Simulation summary

| formula | space group | case | functional | remark | result |
|---|---|---|---|---|---|
| fcc Rh(111) / Pd3Si-terminated Fe2P-type Pd2Si(0001) junction | - | listed from the bottom up, matched at 16:3 surface cells, strained by up to 2.1%, each crystal's close-packed rows turned from the last one's by 21° | RPBE | the same calculation in r2SCAN missed its lab check; an idealized interface; a lower structure may exist | adhesion work of Pd2Si atop Rh 2.42 J m⁻² |
| α-cristobalite SiO2(101) slab bearing 4.9 single silanols (≡Si-OH) per square nanometer of surface | - | band of the antisymmetric C-H stretch of CH3 bonded to N (the highest in wavenumber of 3 such; one mode per cell) at the reacting site after the step O-H* + Mo(NtBu)2(NMe2)2 → O-Mo(NtBu)2(NMe2)* + HNMe2, 1.6 nm² cell | DFT-PBEsol | the product may have lower forms | mean bond length ⟨r⟩ of the stretching bonds 1.100 Å |
| AlN | - | Al-site Ru (Ru_Al), net spin 1 μB at charge +2 and 0 μB at charge +1 | DFT-r2SCAN | this method missed its lab check | ε(+2/+1) − Ev 0.51 eV; Ec − ε(+2/+1) 4.39 eV |
| hcp Co | P63/mmc | Y on Co's site | RPBE | - | local magnetic moment on the solute atom -0.3 μ_B; change in total magnetic moment due to the defect -3.9 μ_B |
| amorphous In-Ga-Zn oxide (In:Ga:Zn = 3:1:2) | - | O atom (of a hydroxyl; neighbours In at 2.29 Å (which has 6 O), In at 2.32 Å (5 O), In at 2.37 Å (4 O); H at 0.977 Å; 0.98 Å from the defect) at interstitial H (charge -1; as a hydroxyl; nearest metals In at 2.7 Å, In at 2.8 Å, In at 2.8 Å, Ga at 2.9 Å and Zn at 3.3 Å) | HSE06 on r²SCAN geometries | such values missed their lab check; a learned potential made the glass; it may ionize in a larger cell; metals trap two of the electrons, and in HSE06 such forms are almost never as stable as charge +1 | ¹⁷O quadrupole coupling constant (C_Q) -5.80 MHz; electric-field-gradient (EFG) asymmetry η 0.21 |
| interstitial H at the coincidence interface of Al3Sc(111) with Ti(0001) | - | one solute atom per 0.87 nm², matched at 1:4 surface cells, rotated by 0°, Ti strained by -1.6% and -1.6% | DFT-r2SCAN | not checked against measurements; an idealized interface, with no sites tried inside the Ti | energy of the solute at its most stable segregation site minus that at an interstitial site in bulk Al3Sc -1.48 eV |
| lone Co atom on a substrate-free pristine 1T-PtS2 single layer | - | where it lands, in a periodic sheet of 48 atoms | HSE06+rVV10 on r²SCAN+rVV10 geometries | the spin state depends on the k-mesh | HOMO energy relative to the vacuum level on the atom's side -4.77 eV; lowest unoccupied level relative to vacuum on the atom side -4.32 eV |
| TaF3Cl⁻ + F dissociation channel of electron attachment to an isolated TaF4Cl molecule | - | - | CCSD(T)//ωB97X-D3(BJ) | not checked against measurements | thermochemical onset at 0 K 3.82 eV |
| scission of surface-bound CH2C into surface-bound CH2 and a carbon adatom on Ru(10-15) | - | - | rev-vdW-DF2 | not checked against measurements | energy of reaction with all species adsorbed separately 0.24 eV |
| amorphous Al2O3 with 7.2×10¹⁴ OH/cm² | - | reaction MoCl5 → MoCl4* + Cl* at a full inhibitor layer of isopropanol (bound by iPrOH + OH* → C3H7O* + H2O; 3.6 per nm²), less one molecule per cell,, 1.11 nm² cell, gas at 10 Pa | transition-state theory on r²SCAN+rVV10 | not checked against measurements; a product has no bond to the surface, and might desorb; a surface atom is drawn up, over an unknown barrier; from a constrained structure, not a true saddle; one patch of a glass that a learned potential made; other bonds change too; the product can fall back, so it assumes a further step that takes 1 s; the slab has a lower form; with estimated vibrations | log10 of the net turnover frequency in s⁻¹ at 250 °C, neglecting competing reactions 3.0; log10 of the net turnover frequency in s⁻¹ at 400 °C, neglecting competing reactions -0.8; log10 of the net turnover frequency in s⁻¹ at 550 °C, neglecting competing reactions -3.1 |
| monoclinic Ga2O3 | - | O self-interstitial (O_i), charge 0, at a 3-fold site of O, C1 symmetry | PBEsol at r²SCAN's lattice | - | bond length r(O–O) in the defect center 1.440 Å |
| W | Im-3m | Cl migration by the interstitial mechanism, at the highest saddle for diffusion in three dimensions, Cl next to 5 W | DFT-r2SCAN | - | closest Cl-W contact 2.13 Å; d(Cl–nearest ideal W site) 1.66 Å; chlorine hopping distance 1.12 Å |
| gas-phase dissociative ionization e⁻ + iPrOH → (CH3)2COH + H⁺ + 2 e⁻ | - | parent molecule: isopropanol | CCSD(T)//ωB97X-D3(BJ) | - | thermochemical onset at 0 K 17.59 eV |
| amorphous Ta2O5 with 4.7 OH per nm² | - | reaction [C4H9S]* + Ru(EtCp)2 → EtCp* + [C4H9S]Ru(EtCp) (Ru(EtCp)2 = bis(ethylcyclopentadienyl)ruthenium) at a full inhibitor layer of butanethiol (bound by BuSH + OH* → C4H9S* + H2O; 3.1 per nm²), less one molecule per cell,, 1.27 nm² cell | r²SCAN+rVV10 | not checked against measurements; one patch of a glass that a learned potential made; the slab has a lower form | overall energy change of reaction from isolated reactants to isolated products 1.36 eV |
| HF/Si(111):H, with each top-layer Si bonded to a single H | - | coverage 0.87 per nm², intact | HSE06-D3//r²SCAN+rVV10 | not checked against measurements | adsorption energy E_ads (negative = exothermic) -0.13 eV |
| CoSi2 | Fm-3m | freestanding [110]-oriented nanowire, 1.32 nm in diameter,, 41 atoms per repeat, as Co14Si27, 300 K, current along the wire | DFT-r2SCAN | not checked against measurements; magnetic here, unlike the bulk, perhaps spuriously; functionals differ widely on its moments; its moments gain little, and may vanish with more k-points; another spin state competes | ballistic conductance 10.0 G₀; specific ballistic conductance Gb/A 0.568 ×10¹⁵ S/m²; (G_bal/A)/(G_bal/A)_bulk 0.711; (σ/τ)/(σ/τ)_bulk at equal constant τ 0.389; fraction of the ballistic conductance carried by the more conductive spin channel 52 % |
| bixbyite In2O3 | - | Mg-F pair (Mg_In–F_O), charge 0, on the In site with 6 O at 2.18 Å | DFT-r2SCAN | - | average net Bader charge of 2 oxygen atoms at a distance of 2.2 Å from the defect centre -1.33 e; Bader charge of one O atom 2.4 Å from the defect center -1.33 e; Bader charge of one O atom 2.5 Å from the defect center -1.33 e; average net Bader charge of 2 indium atoms at a distance of 2.8 Å from the defect centre 1.93 e; Bader charge of one In atom 3.1 Å from the defect center 1.94 e; Bader charge of one O atom 3.1 Å from the defect center -1.34 e |
| pristine (-111) facet of m-HfO2 | - | Cl atom (bonded to Si; Cl-Si 2.12 Å) of intact adsorbed SiCl4, coverage 0.76 per nm² | r²SCAN+rVV10 | at best metastable, as a reacted form is lower | height relative to the topmost heavy atom of the surface before adsorption 3.8 Å |
| elementary step O3* → O2* + O* on O-covered Ir(111) with 9.7 preadsorbed O atoms per nm² | - | 1.03 nm² cell | RPBE//rev-vdW-DF2 | the layer rearranges into a higher form than its reference, and a lower one may exist; the search may have missed a lower arrangement of the layer; the barrier may be too low, as DFT didn't follow the whole path | Ea of the reverse step, with the products adsorbed apart as the reference 0.83 eV; energy of the activated complex relative to the reactant in the gas phase -0.57 eV |
| clean RuAl(110) slab | - | surface Ru atom (bonded to 6 Al and 4 Ru, and to O of the adsorbate; 0.1 Å above the adsorbate-free surface's top heavy atom) beside intact adsorbed WOCl4, coverage 1.00 per nm² | r²SCAN ΔSCF on r²SCAN+rVV10 geometries | its lab check passed, but had no case like this; its calibration, in a metal, may not carry over; at best metastable, as a reacted form is lower | Ru 3d5/2 core-level binding energy relative to EF (calibrated against one experimental peak) 278.70 eV |
| gaseous RhF6 | - | - | ωB97M-V//PBE0-D3(BJ) | - | energy of the broken-symmetry doublet relative to the quartet 46.5 kJ/mol |
| the gas-phase dissociation NHiPr → NiPr + H | - | parent molecule: isopropylaminyl radical | CCSD(T)//ωB97X-D3(BJ) | not checked against measurements | 0 K bond dissociation energy 3.63 eV |
| an interstitial O2 molecule in amorphous In-Ga oxide (In:Ga = 1:1) | - | - | HISS | a learned potential made the glass; not checked against measurements, and a related check on crystals missed | s.d. of the 0/-2 charge transition level (CTL) among sites beside voids 0.31 eV; s.d. of the 0/-1 charge transition level (CTL) among sites beside voids 0.32 eV; s.d. of the -1/-2 charge transition level (CTL) among sites beside voids 0.49 eV |
| HfF4 | C2/c | - | optB88-vdW//rev-vdW-DF2 | not checked against measurements; has imaginary modes | heat of formation at 298 K from solid hafnium and F2 gas at 1 bar, with harmonic phonons -3.929 eV/atom |
| clean Cu(111) | - | tricarbonyl(trimethylenemethane)ruthenium adsorbed on a full inhibitor layer of butanethiol (bound by BuSH → C4H9S* + ½ H2; 6.1 per nm²), less one molecule per cell,, 1.48 nm² cell | optB88-vdW//r²SCAN+rVV10 | not checked against measurements | adsorption energy for molecular (undissociated) adsorption, negative if favourable -0.76 eV |
| Ga-N bond breaking by OH⁻(aq) in GaN modeled as a Ga(OH)2(H2O)-NHGa(OH)2(H2O) cluster | - | 3 further explicit waters, etchant at 1 mol/L, hydrolysis | PBE0-D3(BJ)/SMD//B3LYP-D4 | this method missed its lab check; the change with temperature is unreliable; the metal has fewer neighbors than in many solids, so may react far more easily than its film; the metal may hold too few waters; ωB97M-V's barriers on metals are below measured ones; forms with a further bridge, which can be much lower, were left out | log10 of the reaction rate per bond in 1/s from the Eyring equation at 80 °C with 1 M etchant 3.2 |
| OH⁻-mediated Si–N bond breaking in the Si(NHSiH3)2F-NHSiH3 cluster model of silicon nitride in water | - | 3 further explicit waters, etchant at 1 mol/L, associative path | B3LYP-D4/C-PCM | this method missed its lab check; ωB97M-V's Si-N barriers are far below those from measured etch rates | increase in Gibbs energy at 25 °C across the pair of points setting the barrier in ωB97M-V 58.0 kJ/mol |
| gas-phase addition Mo((CH3)3CN)2(N(CH3)2)2 + NH3 → Mo((CH3)3CNH)((CH3)3CN)(N(CH3)2)2(NH2) | - | - | transition-state theory with Eckart tunneling on ωB97M-V//ωB97X-D3(BJ) | not checked against measurements; may be far slower at low pressure | log10 P_rxn (per collision, T = 100 °C, high-pressure limit) -20.2; log10 P_rxn (per collision, T = 200 °C, high-pressure limit) -17.2; log10 P_rxn (per collision, T = 300 °C, high-pressure limit) -15.2; log10 P_rxn (per collision, T = 400 °C, high-pressure limit) -13.7 |
| one molecule of HF on a suspended single-layer h-BN nanosheet with a V6 pore (one hexagon removed) whose 6 edge atoms are each decorated with one H | - | in its physisorption well | r²SCAN+rVV10 | - | vertical distance from the center of mass (COM) to the sheet's midplane 2.48 Å; lateral distance of the center of mass from the defect center 2.07 Å; angle between the line from the molecule's F to its H and the normal that points away from the sheet 156 degrees; Bader charge q of the molecule -0.06 e; shortest contact distance d_min from H in the molecule to N in the sheet 1.79 Å; F-H bond length in the molecule 0.952 Å |
| reaction 3 Ir(C2H4)2Cp(g) + 10 SiH3Cl(g) → Ir3Si5(s) + 3 CpH(g) + 5 SiCl2(g) + 6 C2H4(g) + 27/2 H2(g) | - | - | r²SCAN+rVV10//rev-vdW-DF2 | this method missed its lab check, putting depositions too far uphill | ΔE_elec of reaction 2.34 eV; Gibbs reaction energy at 200 °C, all gases at 1 bar each -7.44 eV; Gibbs reaction energy at 300 °C, all gases at 1 bar each -9.30 eV; Gibbs reaction energy at 400 °C, all gases at 1 bar each -11.16 eV |
| isolated neutral Ne–Sc diatomic system | - | lowest electronic state found, head-on collision, by centre-of-mass energy | scalar-relativistic MP2 | not checked against measurements | r_min at 1 eV 1.987 Å; r_min at 3 eV 1.665 Å; r_min at 10 eV 1.381 Å; r_min at 30 eV 1.121 Å; r_min at 100 eV 0.813 Å; r_min at 300 eV 0.591 Å |
| amorphous In-Ga-Zn-O (In:Ga:Zn = 3:1:1) | - | Zn atom (bonded to 3 O; to 4 O without the defect; 1.98 Å from the defect) at an O vacancy (charge 0; the missing O was bonded to 2 In and 2 Zn; nearest metals In at 1.8 Å, Zn at 2.0 Å, Zn at 2.1 Å, In at 2.4 Å and Zn at 3.2 Å) | DFT-r2SCAN | such values missed their lab check; a learned potential made the glass | C_Q (e²qQ/h) of ⁶⁷Zn 35.3 MHz; electric-field-gradient (EFG) asymmetry η 0.58 |